Simulation summary

When HoAs (100) covered by MnGa (001) is calculated with r2SCAN+rVV10, the work per unit area to separate the interface into two free surfaces is 2.09 J/m2 and the closest atomic contact across the interface is 2.83 Å. We ran r2SCAN+rVV10 on Fm-3m Pt(111) on Fm-3m La(111) and found that its work per unit area to separate the interface into two free surfaces is 4.45 J/m2, its closest atomic contact across the interface is 2.63 Å and its contact potential difference is 2.39 eV. When P-3m1 MgCl2(0001) on Pna21 ZnCl2(010) is calculated with r2SCAN+rVV10, the work per unit area to separate the interface into two free surfaces is 0.135 J/m2, the closest atomic contact across the interface is 3.39 Å and the interface dipole potential is -0.122 eV. We ran r2SCAN+rVV10 on GdAlO3 (110) covered by BeO (10-10) and found that its work per unit area to separate the interface into two free surfaces is 1.92 J/m2, its closest atomic contact across the interface is 1.63 Å and its interface dipole potential is 1.66 eV. We ran r2SCAN+rVV10 on cubic LaAlO3 (110) covered by CuCl (110) and found that its work per unit area to separate the interface into two free surfaces is 0.962 J/m2, its closest atomic contact across the interface is 1.85 Å and its interface dipole potential is 1.17 eV. When CaS (100) covered by SrF2 (110) is calculated with r2SCAN+rVV10, the work per unit area to separate the interface into two free surfaces is 0.859 J/m2, the closest atomic contact across the interface is 2.43 Å and the interface dipole potential is -1.87 eV. When P (010) covered by SnS2 (0001) is calculated with r2SCAN+rVV10, the work per unit area to separate the interface into two free surfaces is 0.296 J/m2, the closest atomic contact across the interface is 3.45 Å and the interface dipole potential is 0.826 eV. When SrO (100) covered by Zr (10-10) is calculated with r2SCAN+rVV10 (remark: this method failed a lab check: work of separation), the work per unit area to separate the interface into two free surfaces is 1.32 J/m2. When R-3c Zr3O(10-11) on Pbca ZnAs(001) is calculated with r2SCAN+rVV10 (remark: this method failed a lab check: work of separation), the work per unit area to separate the interface into two free surfaces is 2.60 J/m2. We ran r2SCAN+rVV10 on P21/c Ca3WO6(10-1) on F-43m CdTe(110) and found that its work per unit area to separate the interface into two free surfaces is 0.526 J/m2, its closest atomic contact across the interface is 2.21 Å and its interface dipole potential is -0.746 eV. When AlSb (111)B covered by Pt2B (0001) is calculated with r2SCAN+rVV10 (remark: this method failed a lab check: work of separation), the work per unit area to separate the interface into two free surfaces is 2.66 J/m2. We ran r2SCAN+rVV10 on Ba3In2O6 (001) covered by t-ZrO2 (001) and found that its work per unit area to separate the interface into two free surfaces is 1.14 J/m2, its closest atomic contact across the interface is 1.90 Å and its interface dipole potential is 2.39 eV. When Pnma SrRuO3(010) on Pnma CaSnO3(010) is calculated with r2SCAN+rVV10 (remark: this method failed a lab check: work of separation), the work per unit area to separate the interface into two free surfaces is 2.96 J/m2. We ran r2SCAN+rVV10 on Fm-3m Ar(100) on I4/mmm KrF2(101) and found that its work per unit area to separate the interface into two free surfaces is 0.0876 J/m2, its closest atomic contact across the interface is 3.22 Å and its interface dipole potential is -0.0738 eV. When Mg3BN3 (10-10) covered by BeSe (110) is calculated with r2SCAN+rVV10, the work per unit area to separate the interface into two free surfaces is 1.12 J/m2, the closest atomic contact across the interface is 1.61 Å and the interface dipole potential is 0.762 eV. When ScPt3 (100) covered by HfC (100), fit 2 is calculated with r2SCAN+rVV10, the work per unit area to separate the interface into two free surfaces is 2.66 J/m2, the closest atomic contact across the interface is 2.19 Å and the contact potential difference is -1.18 eV. When ZnSiN2 (010) covered by Sb2Te3 (0001) is calculated with r2SCAN+rVV10, the work per unit area to separate the interface into two free surfaces is 0.451 J/m2, the closest atomic contact across the interface is 2.80 Å and the interface dipole potential is -0.769 eV. When MgO (100) covered by Sn (101) is calculated with r2SCAN+rVV10 (remark: this method failed a lab check: work of separation), the work per unit area to separate the interface into two free surfaces is 0.412 J/m2. We ran r2SCAN+rVV10 on Sr2TiO4 (001) covered by BaO (100) and found that its work per unit area to separate the interface into two free surfaces is 1.40 J/m2, its closest atomic contact across the interface is 2.58 Å and its interface dipole potential is -0.215 eV. When CuAlS2 (110) covered by FePd (100) is calculated with r2SCAN+rVV10 (remark: this method failed a lab check: work of separation), the work per unit area to separate the interface into two free surfaces is 1.73 J/m2. When InP (110) covered by PbS (110), fit 2 is calculated with r2SCAN+rVV10, the work per unit area to separate the interface into two free surfaces is 1.04 J/m2, the closest atomic contact across the interface is 2.57 Å and the interface dipole potential is -0.753 eV. When CuSbS2 (001) covered by hexagonal ZnS (10-10) [4H polytype] is calculated with r2SCAN+rVV10, the work per unit area to separate the interface into two free surfaces is 0.616 J/m2, the closest atomic contact across the interface is 2.26 Å and the interface dipole potential is 0.453 eV. When cubic CuI (111)A covered by Co2Si (101), fit 2 is calculated with r2SCAN+rVV10 (remark: this method failed a lab check: work of separation), the work per unit area to separate the interface into two free surfaces is 1.49 J/m2. We ran r2SCAN+rVV10 on Bi2MoO6 (110) covered by FeP2 (101) and found that its work per unit area to separate the interface into two free surfaces is 0.896 J/m2, its closest atomic contact across the interface is 1.66 Å and its interface dipole potential is 0.494 eV. We ran r2SCAN+rVV10 on Si (100) covered by Sr3V2O8 (01-12), fit 2 and found that its work per unit area to separate the interface into two free surfaces is 0.989 J/m2, its closest atomic contact across the interface is 1.70 Å and its interface dipole potential is -2.05 eV. We ran r2SCAN+rVV10 on SrSiO3 (100) covered by LiCl (100), fit 2 and found that its work per unit area to separate the interface into two free surfaces is 0.686 J/m2, its closest atomic contact across the interface is 1.88 Å and its interface dipole potential is 1.66 eV. We ran r2SCAN+rVV10 on InGaN2 (010) [wurtzite (10-10)] covered by RbTmO2 (10-14) and found that its work per unit area to separate the interface into two free surfaces is 1.03 J/m2, its closest atomic contact across the interface is 2.19 Å and its interface dipole potential is -3.01 eV. We ran r2SCAN+rVV10 on Ba5Nb4O15 (0001) covered by SrCl2 (111) and found that its work per unit area to separate the interface into two free surfaces is 0.232 J/m2, its closest atomic contact across the interface is 3.26 Å and its interface dipole potential is 0.282 eV. When Cs2HgO2 (001) covered by BaS3 (001) is calculated with r2SCAN+rVV10, the work per unit area to separate the interface into two free surfaces is 0.166 J/m2, the closest atomic contact across the interface is 3.68 Å and the interface dipole potential is 1.47 eV. When KF (100) covered by Y3Ge4 (001) is calculated with r2SCAN+rVV10 (remark: this method failed a lab check: work of separation), the work per unit area to separate the interface into two free surfaces is 0.533 J/m2. When cubic SrZrO3 (100) covered by Na3As (0001) is calculated with r2SCAN+rVV10, the work per unit area to separate the interface into two free surfaces is 1.22 J/m2, the closest atomic contact across the interface is 2.31 Å and the interface dipole potential is -0.558 eV. When NiF2 (100) covered by LiCl (100) is calculated with r2SCAN+rVV10, the work per unit area to separate the interface into two free surfaces is 0.423 J/m2, the closest atomic contact across the interface is 1.84 Å and the interface dipole potential is -0.771 eV.